| Compound | Space group | Method | CBM effective mass [m_e] |
|---|---|---|---|
| Al₄P₃N | No. 215 | r2SCAN | 0.28 |